First-principles data

SevenNet-0 (machine-learned potential) gives the lanthanum titanium oxide La3TiO [Pm-3m] a K0 of 51 GPa.
PET-OMAD-S (machine-learned potential) predicts that the hafnium titanium phosphide Hf3TiP4 [P-6m2] (P-6m2-type order, 0% pairs of dissimilar atoms) has a mean atomic volume of 16.9 Å³ per atom.
PBEsol+U predicts that the nickel tantalum fluoride NiTaF6 [I4/mmm] has a net magnetization of 0.12 μB/atom.
GW (G₀W₀@HSE06) gives the lead hafnium zirconium oxide Pb2HfZrO6 [Fm-3m] (same cell size and shape as Pb2HfTiO6) a computed smallest valence-to-conduction band gap at the same k-point of 3.379 eV.
PBEsol+DMFT gives MgCr2O4 [Fd-3m] (remark: not the ground state) a max. long-lived d moment (PM state) of 2.912 Bohr magnetons and a max. instantaneous d moment of 3.051 Bohr magnetons.
DFT (PBEsol) gives RbLi2BrCl2 [Immm] an electron effective mass of 0.39 m_0.
r2SCAN meta-GGA gives Sc2VPO8 [I-4m2] (under 6 GPa) a mean atomic volume of 10.8 Å³ per atom.
r2SCAN meta-GGA predicts that the titanium niobium boride Ti2Nb2B3 [R-3m] (same cell size and shape as Ti2Nb2C3) has an electronic density of states near the Fermi level (within about 0.2 eV) of 0.699 states/eV per atom.
SCAN gives PbTiAs2O8 [C2/m] an electron effective mass of 1.26 m_0.
HSE06 hybrid DFT predicts that Y5ScPt3Pd3 intermetallic [Imm2] has a computed energy gap of 0.00 eV.
AM05 predicts that Sr4SbNBr2 [P21/m] (remark: doubtful: it includes the strain energy of another functional's geometry) has an E_f of -1.48 eV/atom.
r2SCAN meta-GGA gives the titanium telluride Ti3Te4 [C2/m] an electronic density of states near the Fermi level (within about 0.2 eV) of 0.844 states/eV per atom.
DFT (PBEsol) gives lithium niobite (LiNbO2) (remark: doubtful) an electron effective mass of 1.69 m_0.
DFT (PBEsol) gives MgPb4S5 [R-3m] (-1.5% uniaxial strain along [11-20], other dimensions held) an E_strain of 1.799 meV atom⁻¹ and a uniaxial stress (tension positive) of -1.533 GPa.
DFT (PBEsol) predicts that In4P2AsSb [Pmm2] (remark: without LO-TO splitting) has an ω_max(Γ) of 303 1/cm.
vdW-DF-C09 predicts that the lanthanum copper zinc germanide LaCuZnGe2 [I-4m2] has a mean atomic volume of 18.5 Å³ per atom.
HSE06+D3 gives C4H10N2O2 [Pnma] (+1.6% equibiaxial strain in (100)) an electron effective mass of 2.21 m_0.
HSE06 hybrid DFT gives the lutetium niobium vanadium oxide Lu2NbVO8 [I-4m2] a mean atomic volume of 13.5 Å³ per atom.
PET-OMAD-S (machine-learned potential) predicts that Ba4Sn intermetallic [I4/m] (remark: doubtful: it relaxed to a cell whose proportions differ from the given one's by over 8%; without LO-TO splitting) has an ω_max(Γ) of 100 1/cm.
r2SCAN meta-GGA predicts that Hf3TiRh4Si4 [Cc] has an electronic density of states near the Fermi level (within about 0.4 eV) of 0.606 states/eV per atom and a total-energy difference E − E(ordered Pm) of 1.410 meV atom⁻¹.
sX-LDA gives a two-dimensional crystal of Sn2SeTe a computed energy gap of 0.72 eV.
HSE06+D3 gives C5H13O3P [P21/c] (under 1 GPa) a computed smallest valence-to-conduction band gap at the same k-point of 6.932 eV.
rSCAN gives the indium copper titanium chloride InCuTiCl6 [P312] a computed energy gap of 0.43 eV.
GW (G₀W₀@r²SCAN) predicts that Na4HF3 [Pm-3m] has a computed smallest valence-to-conduction band gap at the same k-point of 9.380 eV.
PET-OMat-S (machine-learned potential) gives Mg2Sc2Li intermetallic [I4/mmm] a modulus of rigidity (Hill average) of 22.79 GPa, an E_VRH of 57.28 GPa, an elastic constant C11 of 56.79 GPa, an elastic constant C12 of 26.18 GPa, an elastic constant C13 of 34.18 GPa and an elastic constant C33 of 50.16 GPa.
HSE06 hybrid DFT predicts that Ti2GaC [R3m] has a mean atomic volume of 13.5 Å³ per atom.
rMS-RPBEl gives Nb7Ru [Im-3m] an electronic density of states near the Fermi level (within about 0.2 eV) of 1.065 states/eV per atom.
MS2 predicts that W2Ir3Co3 intermetallic [Pm] has a net magnetization of 0.43 μB/atom.
r2SCAN meta-GGA predicts that InCuGeS3 [Ama2] has a mass per unit volume of 4.816 g/cm3, a mean nearest-neighbor separation of 2.362 angstrom, a unit-cell parameter a of 10.45 angstrom, a cell length b of 11.65 angstrom, a unit-cell parameter c of 3.933 angstrom and an average distance from the Ge site to its 6 nearest neighbors of 2.808 angstrom.
LAK gives Ta3Hf3GeSi2 [P-62m] an electronic density of states near the Fermi level (within about 0.2 eV) of 0.432 states/eV per atom.
r²SCAN+rVV10 predicts that Ba4PtLi intermetallic [C2/m] has an E_f of -0.25 eV/atom.
SevenNet-0 (machine-learned potential) predicts that Pb5SSe4 [Immm] has an E_f of -0.57 eV/atom.